Calculated properties

N-decorated O vacancy near the interface of amorphous SiO$_{2}$ on amorphous InGaZnO$_{4}$ (interface model 2), a-InGaZnO$_{4}$ side of interface 2, d = 1.3 Å | hybrid DFT (HSE06) (remark: one site in one model; this method missed its lab check) | A$_{iso}$(14N) of the atom with the highest spin population, q = +3 29.9 MHz
near-interfacial V_O defect with one N atom added, a-Al$_{2}$O$_{3}$ on a-InGaZnO$_{4}$, a-InGaZnO$_{4}$ side of interface 1, d = 6.4 Å | hybrid DFT (HSE06) (remark: one site in one model; the passivant doesn't stay bonded at the defect; this method missed its lab check) | A$_{iso}$(14N) of the atom with the highest spin population, q = +4 14.5 MHz